Simulation summary

DFT (r2SCAN) gives rock salt lanthanum monotelluride (remark: doubtful: it includes the strain energy of another functional's geometry) a formation energy from the elements of -1.8 eV atom⁻¹. Experimentally, it has a formation enthalpy of -279.2 kJ/mol (298 K, Knudsen effusion mass spectrometry).